First-principles data

| formula | symmetry | theory | net magnetic moment [μB per atom] |
|---|---|---|---|
| PdCuKF6 | P2, No. 3 | DFT-r2SCAN | 0.00 |
| Pd2MgY6 | Immm, No. 71 | DFT-r2SCAN | 0.03 |
| RhCaO3 | P6_322, No. 182 | DFT-r2SCAN | 0.00 |
| Cu3CeRb2Te5 | C2/m, No. 12 | r2SCAN+rVV10 | 0.07 |